Computed values

1. K4Hf5O12 (space group P-3m1): a photodiode's simulation (drift-diffusion, with HSE06's gap and AMSET on r²SCAN's bands) photodiode f_3dB 0.78 GHz, bandwidth-efficiency product (BEP) 0.01 GHz, J_sat 295.5 A/cm², QE (λ = 248 nm) 2 %
2. Sc2PbTe (space group R-3m): r²SCAN+rVV10, with independent particles film k at 365 nm 2.15, refractive index n of the film at 365 nm 2.56
3. MgZnO2 (space group P3m1): DFT (r2SCAN) lattice thermal conductivity along the a axis at 300 K from the Boltzmann transport equation with r2SCAN 51.44 W/(m K), lattice contribution to the thermal conductivity along b at 300 K (Boltzmann transport, r2SCAN meta-GGA) 51.44 W/(m K), lattice contribution to the c-axis thermal conductivity at 300 K from Boltzmann transport theory at the r2SCAN level 36.13 W/(m K), κ-weighted median phonon MFP (r2SCAN, BTE, 300 K) 85.6 nm, isotope-pure κph at T = 300 K, averaged over directions (BTE, r2SCAN) 50.48 W/(m K), Γ_4ph/Γ_total of heat-carrying phonons at 300 K (r2SCAN, BTE) 6.7 %
4. half-Heusler magnesium silver antimonide (210): DFT (r2SCAN) E_surf 0.71 J m⁻²